tetragonal ScTi3Pd12 in P4/mmm was studied in r2SCAN meta-GGA, where its Bader volume averaged over Sc sites equals 9.9 Å^3, its Bader volume averaged over Ti sites equals 9.6 Å^3 and its Bader volume averaged over Pd sites equals 16.7 Å^3.
monoclinic lanthanum cobalt manganese oxide was studied in r2SCAN+U, where its b-axis electron effective mass equals 1.2 m_0, its electron effective mass at 5° from the a axis equals 1.4 m_0 and its electron effective mass me* at 5° from the (001) normal equals 1.8 m_0.
La3Pt4Al2 in C2/m was studied in r2SCAN meta-GGA, where its (ρλ)_max (worst transport axis) equals 23.6 ×10⁻¹⁶ Ω m².
NaCoGaF6 in P-31c was studied in r2SCAN+U, where its Bader volume averaged over Na sites equals 8.3 Å^3, its Bader volume averaged over Co sites equals 9.4 Å^3, its Bader volume averaged over Ga sites equals 6.5 Å^3 and its Bader volume averaged over F sites equals 14.7 Å^3.
Within r2SCAN meta-GGA, VNiPd in Pmmn is found to have a V 3d projected DOS at the Fermi level (states/eV per V atom) of 1.07, a Ni 3d projected DOS at the Fermi level (states/eV per Ni atom) of 0.44 and a Pd 4d projected DOS at the Fermi level (states/eV per Pd atom) of 0.25.
Within r2SCAN+U, triclinic Li2MgFeF6 in P1 is found to have an E_hull of 24 meV atom⁻¹ and a theoretical density of 3.36 g/cm³.
Within r2SCAN+U shifted to the HSE06 gap, orthorhombic nickel(II) selenite in Pnma is found to have a refractive index na at 589 nm of 2.02, a refractive index along the b axis at 589 nm of 2.18 and a refractive index along the c axis at 589 nm of 2.16.
Within r2SCAN meta-GGA, tetragonal MnFeZn in I4mm is found to have a real part of the dielectric constant at a wavelength of 633 nm of -4.2 and an ε″(633 nm) of 15.